Calculated properties

Within r²SCAN+rVV10, the reaction Hf(NMe2)4 → C8H23HfN4* + H* (by C-H scission; Hf(NMe2)4 = tetrakis(dimethylamido)hafnium) at a full inhibitor layer of diethyl sulfide (bound by Et2S → C2H5S* + C2H5*; 2.7 per nm²), less one molecule per cell, on bare W(110) slab (1.48 nm² cell) (remark: an unconfirmed saddle; the inhibitors move aside, over an unknown barrier) is found to have a Bader partial charge on the reacting W atom in the transition-state structure of 0.26 e, a Bader partial charge on the reacting C atom in the transition-state structure of 0.21 e and a Bader partial charge on the reacting H atom in the transition-state structure of -0.22 e.